## Mg8Pt2Ag (space group Imm2)
DFT (r2SCAN) results
g(EF): 0.35 per eV per atom

## MnNi5Ge (space group P4/mmm)
DFT (r2SCAN) results
g(EF): 0.69 per eV per atom

## Cu2TiIn (space group P63/mmc)
DFT (r2SCAN) results
g(EF): 0.40 per eV per atom

## BaAg2AlTe4 (space group I-42m)
r2SCAN+rVV10 results
g(EF): 0.40 per eV per atom

## Co4Ni15Al (space group P4/mmm)
DFT (r2SCAN) results
g(EF): 0.93 per eV per atom

## NiPtGe2 (space group Pmn21)
DFT (r2SCAN) results
g(EF): 0.30 per eV per atom

## La5PtSb2 (space group Pbam)
r2SCAN+rVV10 results
g(EF): 0.70 per eV per atom

## Pd5AuZn4 (space group P4/mmm)
DFT (r2SCAN) results
g(EF): 0.23 per eV per atom

## Hf6NS (space group R-3)
DFT (r2SCAN) results
g(EF): 0.37 per eV per atom

## V7Si (space group I4/mmm)
DFT (r2SCAN) results
g(EF): 1.35 per eV per atom

## MnCoAl12 (space group Amm2)
DFT (r2SCAN) results
g(EF): 0.26 per eV per atom

## Ba3Ag3Al (space group C2/m)
DFT (r2SCAN) results
g(EF): 0.66 per eV per atom

## Ba2MnAlTe5 (space group Cmc21)
r2SCAN+rVV10 results
g(EF): 0.22 per eV per atom

## Mn2Sb3Te (space group Pm)
DFT (r2SCAN) results
g(EF): 0.39 per eV per atom

## Ta5Mo4Zn (space group P4/mmm)
DFT (r2SCAN) results
g(EF): 0.61 per eV per atom

## K4Y3ThS8 (space group R-3m)
r2SCAN+rVV10 results
g(EF): 0.30 per eV per atom